Simulation summary

Formula, Symmetry, System, Theory, Remark, Result
orthorhombic IrSi, No. 62, Al_Ir center, r2SCAN meta-GGA, -, Bader charge on Al 2.18 e; magnetic moment on the Al atom 0 Bohr magnetons; relaxation volume 3.8 Å³; minimum Al-Si distance 2.50 Å; minimum Al-Ir distance 2.63 Å
wurtzite AlN, P63mc, "Ca on Al's site next to a vacancy of Al, net spin 0 μB at charge 0 and 1 μB at charge -1", DD-r2SCAN, a lower electronic state was found; such values missed their lab check, emission linewidth at 0 K for electron capture by the 0 charge state 0.67 eV; photoluminescence linewidth at 0 K for recombination of a valence-band hole with the defect in charge state -1 0.61 eV
Al/Ru-terminated RuAl(110) with adsorbed CH₂CHCC, -, -, rev-vdW-DF2, this method missed its lab check, "formation energy (reference species: CH₄(g), H₂(g)) 4.18 eV"
β-Ga₂O₃, -, "Rh_Ga center, on the Ga site with 6 O neighbours at a mean 2.00 Å, net spin 2 μB at charge +2 and 1 μB at charge +1", DD-r2SCAN, the host also self-traps holes; such values missed their lab check, vertical emission energy for radiative capture of a hole by the defect in charge state +1 0.08 eV; Franck-Condon photoionization energy for hole release from charge +2 1.61 eV
reaction MoH2Cp2(g) + 2 SiH3CH3(g) → MoSi2(s) + 12/5 CpH(g) + 24/5 H2(g), -, -, r2SCAN+rVV10//rev-vdW-DF2, "this method missed its lab check, putting depositions too far uphill", "ΔE_elec of reaction 0.70 eV; Δ_rG at 200 °C, p_i = 1 bar for every gas -1.96 eV; Δ_rG at 300 °C, p_i = 1 bar for every gas -2.44 eV; Δ_rG at 400 °C, p_i = 1 bar for every gas -2.92 eV"
unbroken Ga-O bond near the interface between amorphous SiO₂ and β-Ga₂O₃(2̄01), -, "0.0 Å into the β-Ga2O3 from interface 1, total charge 0, reaction: Ga-O + HF → Ga-F + H-O", HISS, one path at one site in one model; may include a change elsewhere in the stack; not checked against measurements, ΔE = E_final − E_initial 0.09 eV
hafnon (HfO₄Si), -, "Sb_Hf center, net spin 0 μB at charge +1 and 1 μB at charge 0", DD-r2SCAN, one charge is never the lowest (negative U); such values missed their lab check, "photon energy of vertical emission on electron capture at charge +1, if radiative 2.96 eV; vertical optical ionization energy, electron to the conduction band, initial charge state 0 5.85 eV; vertical emission energy for radiative capture of a hole by the defect in charge state 0 2.73 eV; Franck-Condon photoionization energy for hole release from charge +1 5.62 eV"
"clean Ge0.875Sn0.125(001)-2×1, strained to the lattice of Ge (−1.9%)", -, "reaction SiH3CH3(g) → SiH2CH3* + H* (dissociative adsorption) at the two atoms of one dimer (bare Ge and bare Ge), 2.56 nm² cell", RPBE//r2SCAN+rVV10, not checked against measurements; one random arrangement of the alloy, "ΔE_ads before reaction (negative if bound) 0.18 eV; overall reaction energy, from the separated reactants to the product -0.63 eV"
gas-phase ion-pair formation e⁻ + FeCpEt(CO)2 → FeCp(CO)2⁻ + C2H5⁺ + e⁻, -, -, B2GP-PLYP-D3(BJ)//ωB97X-D3(BJ), not checked against measurements; the double hybrid and the other functionals disagree, thermochemical threshold at 0 K 7.38 eV
gaseous Cu(P(CH2)(CH3)2)Cp, -, -, ωB97M-V//ωB97X-D3(BJ), -, ground-state spin degeneracy 2S+1 2
InP, -, "Si_In–Vac_P, charge +1, Cs symmetry, local vibrational mode: the 3rd highest of 5, in a phonon gap", r2SCAN meta-GGA, -, tilt of the defect Si atom's oscillation direction away from ⟨110⟩ 1 degrees
zinc-blende GaSb, F-43m, "Ga on Sb's site next to a vacancy of Sb, charge -1", r2SCAN meta-GGA, -, Bader atomic charge at a single Ga site (distance to defect centre: 1.7 Å) 0.21 e; Bader atomic charge at a single Ga site (distance to defect centre: 2.2 Å) 0.00 e; mean Bader charge on 2 Ga atoms at 3.2 Å from the defect centre 0.23 e; Bader atomic charge at a single Ga site (distance to defect centre: 3.3 Å) 0.23 e; Bader atomic charge at a single Sb site (distance to defect centre: 3.5 Å) -0.30 e; Bader atomic charge at a single Sb site (distance to defect centre: 3.7 Å) -0.32 e
amorphous InGaZnO₄ generated with a cooling rate of 270 K/ps, -, "O atom (neighbours Ga at 1.89 Å (which has 4 O), In at 2.08 Å (3 O), In at 2.17 Å (5 O); 3.21 Å from the defect) at an O vacancy holding one H (charge 0; as H on metal; the missing O was bonded to 2 In, 1 Ga and 1 Zn; nearest metals Ga at 1.8 Å, Zn at 2.0 Å, In at 2.3 Å, In at 3.6 Å and In at 3.7 Å)", r2SCAN meta-GGA, not checked against measurements; a learned potential made the glass; this form is never the stable one in HSE06, isotropic ¹⁷O hyperfine constant a_iso -67.6 MHz; ¹⁷O hyperfine principal value (smallest in magnitude) -55.0 MHz; principal ¹⁷O HFCC (middle in magnitude) -55.3 MHz; oxygen-17 principal hyperfine parameter A of largest magnitude -92.5 MHz
clean h-La₂O₃(0001) surface, -, "surface O atom (bonded to H and 3 La; 0.5 Å above the adsorbate-free surface's top heavy atom) beside reacted EtSH (split into C2H5S (on La) and H (on O)), coverage 0.83 per nm²", PBEsol ΔSCF on r2SCAN+rVV10 geometries, "its lab check passed, but had no case like this; the substrate's O line converged slowly; other products may be lower; a little less sure, as it converged slowly", O 1s BE shift from the substrate signal 2.65 eV
Zn2SnO4 (P4122) with Mo on 12.5% of the Sn sites (1.5×10²¹ cm⁻³), -, "periodic array of neutral dopants, at the undoped r2SCAN lattice, no spin-orbit coupling", HSE06 on r2SCAN geometries, not checked against measurements, calculated average majority-spin in-gap impurity band energy relative to the VBM 1.79 eV; calculated offset from the valence band maximum to the bottom of the majority-spin in-gap dopant band 1.70 eV; calculated top of the majority-spin in-gap impurity band relative to the VBM 1.88 eV; occupancy of the majority-spin in-gap impurity band 100 %; degree of localisation on Mo of the majority-spin impurity band in the gap 71 %; degree of localisation of the majority-spin in-gap impurity band on the atoms neighbouring Mo 18 %
"gas-phase oxidative addition Ru(cod)(CO)₂ + CH₄ -> RuH(CH₃)(cod)(CO)₂ (cod = 1,5-cyclooctadiene)", -, "cod: 1,5-cyclooctadiene", ωB97X-D3(BJ), -, first reactant's Hirshfeld charge on ruthenium 0.24 e; second reactant's reacting C–H bond length 1.10 Å; MBO of the reacting C–H bond in reactant 2 1.00; charge on the carbon centre in the second reactant by Hirshfeld partitioning -0.17 e
bilayer of SnSSe (S-Sn-Se from the bottom) on GaSe with its upper layer shifted 5/12 of the cell's long diagonal from AbbA AcB stacking, -, "sites lettered from the bottom, anions in capitals, strained to a common lattice, AbbA BaC is at 1/3", r2SCAN+rVV10, not checked against measurements, relative stacking energy (AbbA BaC set to zero) 8.83 meV per unit cell; distance from the top atomic plane of the lower layer to the bottom atomic plane of the upper layer 3.233 Å; potential step ΔV (upper minus lower vacuum) 225.7 mV
adsorbate-free Co(0001), -, "reaction F* + H* → HF (ligand's removal by adsorbed hydrogen; following HF → F* + H*), 0.84 nm² cell", RPBE//r2SCAN+rVV10, not checked against measurements, ΔE‡ 1.14 eV; reverse activation energy from the adsorbed products 0.62 eV
3C-CSi, No. 216, "Co_Si center, net spin 4 μB at charge -1 and 3 μB at charge -2", DD-r2SCAN, the spin is unsure; such values missed their lab check, "photon energy of vertical emission on electron capture at charge -1, if radiative 0.23 eV; vertical optical ionization energy, electron to the conduction band, initial charge state -2 0.74 eV; vertical emission energy for radiative capture of a hole by the defect in charge state -2 1.86 eV; Franck-Condon photoionization energy for hole release from charge -1 2.37 eV"
Pbcn HfO₂ (111) slab in vacuum (5 cation layers), -, "indexed on a 4.9 × 5.7 × 5.2 Å cell, at -3% biaxial strain, bare", PBEsol on r2SCAN+rVV10 geometries, not checked against measurements; it may have no barrier to the lower form; only metastable, "surface energy σ (mean of both faces, relative to the equally strained crystal) 1.2 J/m^2; formation energy from unstrained monoclinic (P21/c) bulk 547.9 meV per cation; absolute vacuum-level difference between the two surfaces 0.67 eV"
gas-phase abstraction Al(CH3CH(CH3)O)(CH3)2 + F → Al(CH3CH(CH3)O)(CH2)(CH3) + HF, -, -, r2SCAN-D4//ωB97X-D3(BJ), the same calculation in ωB97M-V missed its lab check on activation energies; the saddle lies below the separated products, 298 K activation enthalpy for the doublet channel measured from the separated-reactant asymptote -203.1 kJ mol⁻¹
amorphous Ga-Zn-O with Ga:Zn = 5:1, -, "O atom (bonded to 3 Ga; to 3 Ga and 1 Zn without the defect; 2.61 Å from the defect) at an O vacancy holding two H (charge +2; as one H on metal and a hydroxyl; the missing O was bonded to 3 Ga; nearest metals Ga at 1.6 Å, Ga at 2.6 Å, Ga at 3.0 Å, Ga at 3.3 Å and Ga at 3.3 Å)", r2SCAN meta-GGA, "not checked against measurements; a learned potential made the glass; without the cell's charged background, about 0.2 eV higher per unit of positive charge; with the core hole its sign may differ", "ΔE_B(O 1s, initial state) with respect to the pristine-film O average 0.52 eV; initial-state contribution to the O 1s binding energy shift, referenced to the same atom with no defect present 0.71 eV"
interstitial O₂ molecule in a-GaZnO with Ga:Zn = 1:1, -, "charge 0, as a triplet O2 molecule, with O bonded to Zn at 2.36 Å, and O bonded to no metal", r2SCAN meta-GGA, a learned potential made the glass, "distance between the two bonded oxygen atoms 1.215 Å; highest local vibrational mode frequency of the defect (harmonic, frozen host) 1507 1/cm; mean Bader charge on those oxygen atoms -0.07 e"
cubic AlRh, No. 221, "vacancy-mediated Mo diffusion, on Al's site, paired with a vacancy of Al, rich limits set by the pure elements or spontaneous vacancies, ignoring other compounds", RPBE on r2SCAN geometries, the same calculation in r2SCAN missed its lab check; diffusion in real samples may be far faster, diffusion activation energy at the equilibrium vacancy concentration under Rh-rich conditions 2.75 eV; diffusion activation energy at the equilibrium vacancy concentration under Al-rich conditions 4.33 eV
perovskite SrZrO3 with 1 In for Zr and 1 F for O in 8 formula units, -, "lowest arrangement found, stress-free, space group P1, pseudocubic axes a ≤ b ≤ c, single domain at 0 K and fixed strain", r2SCAN+rVV10 with PBEsol's Born charges and ε∞, this method missed its lab check, directionally averaged static relative permittivity ε_r 29.4; static dielectric constant ε_0 in the a direction 27.7; ε_b(0) 28.0; c-axis static dielectric constant 32.6
reaction SiH3N(CH3)2* → N(CH3)2* + SiH3* on Ru/Si-terminated CsCl-type RuSi(110) precovered with 12.3 F per nm², -, 0.97 nm² cell, harmonic transition-state theory on RPBE//rev-vdW-DF2, "the surface itself rearranges; the layer rearranges into a lower form than its reference; an adsorbed state may be short-lived; it may split as it lands; the layer has a lower arrangement that the search missed; counts from the reactant's rearranged layer; the top may be too high, as its layer is in a higher form than the reactant's; may include a further rebuilding of the surface; only an estimate, as no saddle converged; may be too fast, as any rise to the separated fragments isn't counted", "200 °C forward rate constant, log10(k/s⁻¹) -60.6; 300 °C forward rate constant, log10(k/s⁻¹) -48.0; 400 °C forward rate constant, log10(k/s⁻¹) -39.1"
"O-site vacancy in amorphous quaternary Ga–Sn–Zn–O, Ga:Sn:Zn = 1:2:4", -, mean over sites, DD-PBE0, a learned potential made the glass; not checked against measurements; in r2SCAN it would probably ionise first at most sites; a larger cell would probably lower r2SCAN's barrier at most sites, "smallest single-jump barrier for the vacancy to move, charge 0 1.54 eV"
"α-quartz SiO2(10-10) with 7.6 vicinal silanols per nm², after adsorbing 3.1 HCl per nm²", -, "removal of one surface atom as H2O(g), 1.31 nm² cell", r2SCAN+rVV10, not checked against measurements; an upper bound, "ΔE_removal at the most favorable site found, with any ligands drawn from the surface 0.99 eV"
GaAs, F-43m, "interstitial Cu at the As core of the perfect 60° dislocation, Burgers vector 1/2⟨110⟩, line along ⟨110⟩, glide plane (111), core structure: glide set, with a 5/7 ring and a single period, one defect per 16.0 Å of line", HSE06 on r2SCAN geometries, "the same calculation in r2SCAN missed its lab check in Si; includes the potential of a charged line, which depends on the cell", "defect–dislocation interaction energy at defect charge q = +1, with attraction counted as positive 1.20 eV"
hexagonal Ti, No. 194, Fe replacing Ti at the peak of the γ-surface path for a 1/3[1̄21̄0] displacement on (101̄0), r2SCAN meta-GGA, not checked against measurements; this method probably overstates the magnetism, "E_seg at the site nearest the fault plane, negative for binding -0.029 eV; ΔE_seg (most favorable site near the fault, negative = segregation favored) -0.287 eV"
Ge, -, "Cu_Ge center, at the measured lattice, charge -1, spin 1, about C3v symmetry, nucleus: Cu with 4 Ge at 2.31 to 2.35 Å, part of the defect and with the most spin", HSE06 hybrid DFT, "transition-metal guests' couplings missed their lab check; the ground state is unsure; probably depends on the cell's size; sensitive to the k-mesh; much of the isotropic part may be the PAW potential's error; rough, as it's sensitive to the k-mesh; the orbital term is left out, and may be large", isotropic ⁶³Cu HFCC -41.4 MHz
adsorbate-free Ni(111), -, "etch step ClF3(g) → Cl (on 3 Ni) + 3 F (each on 3 Ni) (ClF3 breaking its Cl-F bond), 0.83 nm² cell", rev-vdW-DF2//r2SCAN+rVV10, not checked against measurements, reaction energy ΔE_r from the isolated reactants to the product -8.22 eV